Computed values

| compound | space group | method | result |
|---|---|---|---|
| PbGaIO6 | P312, #149 | r2SCAN | in-plane (ab) hole effective mass 0.92 m0; hole effective mass along the c axis 0.48 m0 |
| NaAcS2 | I41/amd, #141 | r2SCAN+rVV10 | in-plane (ab) hole effective mass 1.1 m0; hole effective mass along the c axis 5.9 m0 |
| C12H10CoN4O6V2 | P-1, #2 | r2SCAN+rVV10 | hole effective mass at 10° from the normal to the bc plane 44 m0 |
| HoP5O14 | C2/c, #15 | r2SCAN | hole effective mass mh* normal to the (001) plane 4.0 m0; m*h,a 11 m0; hole effective mass along the b axis 17 m0 |
| BiPoI | P3m1 | r2SCAN+rVV10 | in-plane (ab) hole effective mass 0.55 m0; hole effective mass along the c axis 0.49 m0 |
| FrCuF3 | P4/mbm, #127 | r2SCAN | in-plane (ab) hole effective mass 3.8 m0 |
| tetragonal yttrium niobate | I41/a, #88 | r2SCAN | in-plane (ab) hole effective mass 2.5 m0; hole effective mass along the c axis 4.1 m0 |
| C4H2N5O6Rb | Pc, #7 | r2SCAN+rVV10 | hole effective mass at 18° from the normal to the bc plane 8.1 m0; hole effective mass along the b axis 15 m0 |
| K6MgO4 | P63mc, #186 | r2SCAN | in-plane (ab) hole effective mass 4.1 m0; hole effective mass along the c axis 4.1 m0 |
| Na2GaBS4 | I-4, #82 | r2SCAN | in-plane (ab) hole effective mass 0.98 m0; hole effective mass along the c axis 0.45 m0 |
| Ra2Rh3O8 | P-1 | r2SCAN | mh* (18° from a) 3.4 m0; mh* (18° from b) 4.0 m0; hole effective mass mh* at 6° from the (001) normal 6.7 m0 |
| LiYP4O12 | C2/c | r2SCAN | mh* (8° from c) 18 m0; hole effective mass at 8° from the normal to the bc plane 22 m0; hole effective mass along the b axis 30 m0 |
| Li3Ce3PaSe8 | R-3m, #166 | r2SCAN+rVV10 | in-plane (ab) hole effective mass 48 m0 |
| C9H11Cu2N15 | P-1, #2 | r2SCAN+rVV10 | hole effective mass along a direction 21° from [1−1−1] 3.2 m0; hole effective mass along a direction 18° from [101] 5.0 m0; mh* (22° from b) 23 m0 |
| Na2PSeS2 | C2/m, #12 | r2SCAN | hole effective mass along the b axis 0.78 m0; mh* (5° from a) 3.0 m0; hole effective mass mh* at 5° from the (001) normal 12 m0 |
| BiRhO3 | R3c, #161 | r2SCAN | in-plane (ab) hole effective mass 1.7 m0; hole effective mass along the c axis 1.5 m0 |
| C2H9N4O4P | Cc | r2SCAN+rVV10 | hole effective mass along the b axis 4.3 m0; m*h,a 10 m0 |
| C12H10N4O2 | P21/c, #14 | r2SCAN+rVV10 | hole effective mass along the b axis 4.6 m0; mh* (2° from c) 15 m0; hole effective mass at 2° from the normal to the bc plane 18 m0 |
| KTlZrS3 | P21/m, #11 | r2SCAN+rVV10 | mh* (4° from a) 0.26 m0; hole effective mass along the b axis 2.3 m0; hole effective mass mh* at 4° from the (001) normal 5.3 m0 |
| Ba2SrTeO6 | R-3 | r2SCAN | in-plane (ab) hole effective mass 4.3 m0; hole effective mass along the c axis 4.0 m0 |
| Cs2SiOS2 | P-1, #2 | r2SCAN+rVV10 | hole effective mass at 23° from the normal to the bc plane 5.5 m0; hole effective mass along a direction 10° from [011] 9.2 m0; hole effective mass along a direction 22° from [11−1] 30 m0 |
| Sr(BF4)2 | P-3m1 | r2SCAN+rVV10 | in-plane (ab) hole effective mass 10 m0; hole effective mass along the c axis 11 m0 |
| C16H12O3 | P21 | r2SCAN+rVV10 | m*h,a 4.9 m0; hole effective mass along the b axis 6.0 m0; hole effective mass mh* normal to the (001) plane 44 m0 |
| NiSeO4·H2O | C2/c, #15 | r2SCAN+U | effective mass of holes in the [101] direction 3.0 m0; hole effective mass along the b axis 3.5 m0; hole effective mass along a direction 6° from [10−1] 26 m0 |